amorphous In-Ga oxide (In:Ga = 3:1), In atom (bonded to 5 O; to 6 O without the defect; 2.34 Å from the defect) at an O vacancy (charge +2; the missing O was bonded to 2 In and 2 Ga; nearest metals Ga at 2.2 Å, Ga at 2.3 Å, In at 2.3 Å, In at 2.4 Å and Ga at 3.6 Å) / r²SCAN (remark: not checked against measurements; a learned potential made the glass; without the cell's charged background, about 0.2 eV higher per unit of positive charge; with the core hole its sign may differ) / In 1s binding energy shift without final-state effects, relative to the In average in the defect-free film: 0.11 eV / initial-state chemical shift of the In 1s XPS binding energy from the same atom's defect-free value: 0.36 eV
amorphous oxide of In and Zn in the atomic ratio 2:1, In atom (bonded to 5 O; 3.94 Å from the defect) at interstitial H (charge +1; as a hydroxyl; nearest metals In at 2.6 Å, In at 2.6 Å, In at 2.9 Å, In at 3.4 Å and In at 3.5 Å) / r²SCAN (remark: not checked against measurements; a learned potential made the glass; without the cell's charged background, about 0.2 eV higher per unit of positive charge; with the core hole its sign may differ) / In 1s binding energy shift without final-state effects, relative to the In average in the defect-free film: -0.30 eV / initial-state chemical shift of the In 1s XPS binding energy from the same atom's defect-free value: -0.02 eV
amorphous phase of In-Ga-Zn-O with 3:1:1 cation stoichiometry, In atom (neighbours O at 2.07, 2.12, 2.19, 2.26, 2.29 and 2.35 Å; nearest metal Zn at 3.17 Å), sample 7, generated by quenching, no defect introduced / r²SCAN (remark: not checked against measurements; a learned potential made the glass) / In 1s binding energy shift without final-state effects, relative to the In average in the defect-free film: -0.10 eV
amorphous phase of In-Ga-Zn-O with 3:2:1 cation stoichiometry, In atom (bonded to 5 O; to 6 O without the defect; 3.51 Å from the defect) at an O vacancy (charge +2; the missing O was bonded to 2 In and 1 Ga; nearest metals Ga at 2.3 Å, In at 2.5 Å, In at 2.6 Å, Zn at 2.9 Å and In at 3.1 Å) / r²SCAN (remark: not checked against measurements; a learned potential made the glass; without the cell's charged background, about 0.2 eV higher per unit of positive charge; with the core hole its sign may differ) / In 1s binding energy shift without final-state effects, relative to the In average in the defect-free film: 0.14 eV / initial-state chemical shift of the In 1s XPS binding energy from the same atom's defect-free value: -0.15 eV
amorphous phase of In-Ga-Zn-O with 10:1:1 cation stoichiometry, In atom (bonded to 5 O; 2.89 Å from the defect) (the higher in shift of 2 such) at interstitial H (charge -1; as H on metal; nearest metals In at 1.8 Å, Ga at 2.3 Å, In at 2.9 Å, In at 2.9 Å and In at 3.7 Å) / r²SCAN (remark: not checked against measurements; a learned potential made the glass; usually not the lowest form at this charge; without the cell's charged background, about 0.2 eV higher per unit of positive charge; with the core hole its sign may differ) / In 1s binding energy shift without final-state effects, relative to the In average in the defect-free film: 0.32 eV / initial-state chemical shift of the In 1s XPS binding energy from the same atom's defect-free value: -0.24 eV
amorphous oxide of In and Ga in the atomic ratio 1:1, In atom (bonded to 5 O; 2.44 Å from the defect) at an O vacancy with one H 3.7 Å away (charge -1; as H on metal; the missing O was bonded to 1 In and 2 Ga; the metals nearest to the vacant site are In at 1.5 Å, In at 2.0 Å, In at 2.4 Å, In at 3.3 Å and Ga at 3.3 Å) / r²SCAN (remark: not checked against measurements; a learned potential made the glass; it may ionize in a larger cell; metals trap two of the electrons, and in HSE06 such forms are almost never as stable as charge +1; without the cell's charged background, about 0.2 eV higher per unit of positive charge; with the core hole its sign may differ) / In 1s binding energy shift without final-state effects, relative to the In average in the defect-free film: 0.03 eV / initial-state chemical shift of the In 1s XPS binding energy from the same atom's defect-free value: 0.25 eV
amorphous In-Ga oxide (In:Ga = 1:2), In atom (with a share of the trapped electrons; neighbours O at 2.13, 2.14, 2.22 and 2.25 Å; H at 2.33 Å; nearest metal Ga at 2.62 Å; 1.63 Å from the defect) at an O vacancy holding one H (charge -1; as H on metal; the missing O was bonded to 2 In and 1 Ga; nearest metals In at 1.6 Å, Ga at 1.8 Å, In at 2.5 Å, Ga at 3.1 Å and Ga at 3.3 Å) / r²SCAN (remark: not checked against measurements; a learned potential made the glass; metals trap two of the electrons, and in HSE06 such forms are almost never as stable as charge +1; without the cell's charged background, about 0.2 eV higher per unit of positive charge; with the core hole its sign may differ) / In 1s binding energy shift without final-state effects, relative to the In average in the defect-free film: -0.12 eV / initial-state chemical shift of the In 1s XPS binding energy from the same atom's defect-free value: 0.06 eV
amorphous phase of In-Ga-Zn-O with 2:1:2 cation stoichiometry, In atom (bonded to 5 O; 3.30 Å from the defect) at an O vacancy (charge +2; the missing O was bonded to 2 In, 1 Ga and 1 Zn; nearest metals Ga at 2.1 Å, Zn at 2.4 Å, In at 2.4 Å, In at 2.7 Å and Ga at 3.0 Å) / r²SCAN (remark: not checked against measurements; a learned potential made the glass; includes a lasting rearrangement of the glass; without the cell's charged background, about 0.2 eV higher per unit of positive charge; with the core hole its sign may differ) / In 1s binding energy shift without final-state effects, relative to the In average in the defect-free film: -0.16 eV / initial-state chemical shift of the In 1s XPS binding energy from the same atom's defect-free value: -0.01 eV
amorphous oxide of In and Ga in the atomic ratio 2:1, In atom (bonded to 6 O; 3.85 Å from the defect) at interstitial H (charge +1; as a hydroxyl; nearest metals Ga at 2.3 Å, In at 2.4 Å, Ga at 2.6 Å, In at 3.0 Å and In at 3.4 Å) / r²SCAN (remark: not checked against measurements; a learned potential made the glass; without the cell's charged background, about 0.2 eV higher per unit of positive charge; with the core hole its sign may differ) / In 1s binding energy shift without final-state effects, relative to the In average in the defect-free film: -0.51 eV / initial-state chemical shift of the In 1s XPS binding energy from the same atom's defect-free value: -0.03 eV
amorphous In-Ga-Zn oxide (In:Ga:Zn = 2:3:1), In atom (bonded to 6 O; 2.98 Å from the defect) at interstitial H (charge +1; as a hydroxyl; nearest metals Ga at 2.3 Å, Ga at 2.6 Å, In at 2.6 Å, In at 3.0 Å and Ga at 3.0 Å) / r²SCAN (remark: not checked against measurements; a learned potential made the glass; without the cell's charged background, about 0.2 eV higher per unit of positive charge; with the core hole its sign may differ) / In 1s binding energy shift without final-state effects, relative to the In average in the defect-free film: -0.09 eV / initial-state chemical shift of the In 1s XPS binding energy from the same atom's defect-free value: 0.14 eV
amorphous phase of In-Ga-Zn-O with 3:1:2 cation stoichiometry, In atom (bonded to 4 O and 1 H; to 5 O without the defect; 1.75 Å from the defect) at interstitial H (charge -1; as H on metal; nearest metals Zn at 1.7 Å, In at 1.8 Å, In at 2.8 Å, In at 2.8 Å and Ga at 3.4 Å) / r²SCAN (remark: not checked against measurements; a learned potential made the glass; usually not the lowest form at this charge; without the cell's charged background, about 0.2 eV higher per unit of positive charge; with the core hole its sign may differ) / In 1s binding energy shift without final-state effects, relative to the In average in the defect-free film: -0.18 eV / initial-state chemical shift of the In 1s XPS binding energy from the same atom's defect-free value: -0.16 eV
amorphous oxide of In and Zn in the atomic ratio 1:1, In atom (bonded to 6 O; 3.70 Å from the defect) at an O vacancy holding two H (charge 0; as two H on metals; the missing O was bonded to 2 In and 2 Zn; nearest metals Zn at 2.0 Å, In at 2.1 Å, Zn at 2.5 Å, In at 2.7 Å and In at 3.4 Å) / r²SCAN (remark: not checked against measurements; a learned potential made the glass; the structure isn't a minimum in HSE06; with the core hole its sign may differ) / In 1s binding energy shift without final-state effects, relative to the In average in the defect-free film: -0.15 eV / initial-state chemical shift of the In 1s XPS binding energy from the same atom's defect-free value: -0.03 eV
amorphous In-Ga-Zn oxide (In:Ga:Zn = 1:4:1), In atom (bonded to 4 O and 1 H; to 5 O without the defect; 1.92 Å from the defect) at interstitial H (charge -1; as H on metal; nearest metals Ga at 1.8 Å, In at 1.9 Å, Ga at 2.8 Å, Ga at 3.0 Å and Zn at 3.2 Å) / r²SCAN (remark: not checked against measurements; a learned potential made the glass; usually not the lowest form at this charge; without the cell's charged background, about 0.2 eV higher per unit of positive charge; with the core hole its sign may differ) / In 1s binding energy shift without final-state effects, relative to the In average in the defect-free film: -0.36 eV / initial-state chemical shift of the In 1s XPS binding energy from the same atom's defect-free value: 0.00 eV
amorphous In-Zn oxide (In:Zn = 1:2), In atom (bonded to 5 O; 3.69 Å from the defect) at interstitial H (charge -1; as a hydroxyl; nearest metals In at 2.5 Å, In at 2.6 Å, In at 2.8 Å, In at 2.9 Å and In at 3.3 Å) / r²SCAN (remark: not checked against measurements; a learned potential made the glass; metals trap two of the electrons, and in HSE06 such forms are almost never as stable as charge +1; includes a lasting rearrangement of the glass; without the cell's charged background, about 0.2 eV higher per unit of positive charge; with the core hole its sign may differ) / In 1s binding energy shift without final-state effects, relative to the In average in the defect-free film: -0.08 eV / initial-state chemical shift of the In 1s XPS binding energy from the same atom's defect-free value: 0.04 eV
non-crystalline In₂O₃, In atom (bonded to 5 O; to 6 O without the defect; 3.89 Å from the defect) at interstitial H (charge -1; as a hydroxyl; nearest metals In at 2.5 Å, In at 2.6 Å, In at 2.6 Å, In at 2.7 Å and In at 3.0 Å) / r²SCAN (remark: not checked against measurements; a learned potential made the glass; it may ionize in a larger cell; metals trap two of the electrons, and in HSE06 such forms are almost never as stable as charge +1; includes a lasting rearrangement of the glass; without the cell's charged background, about 0.2 eV higher per unit of positive charge; with the core hole its sign may differ) / In 1s binding energy shift without final-state effects, relative to the In average in the defect-free film: -0.07 eV / initial-state chemical shift of the In 1s XPS binding energy from the same atom's defect-free value: 0.00 eV
amorphous In-Ga-Zn oxide (In:Ga:Zn = 4:1:1), In atom (bonded to 6 O; to 5 O without the defect; 3.78 Å from the defect) at an O vacancy (charge +2; the missing O was bonded to 2 In and 1 Zn; nearest metals In at 2.3 Å, Zn at 2.4 Å, In at 2.6 Å, Zn at 2.9 Å and In at 3.1 Å) / r²SCAN (remark: not checked against measurements; a learned potential made the glass; without the cell's charged background, about 0.2 eV higher per unit of positive charge; with the core hole its sign may differ) / In 1s binding energy shift without final-state effects, relative to the In average in the defect-free film: 0.15 eV / initial-state chemical shift of the In 1s XPS binding energy from the same atom's defect-free value: 0.04 eV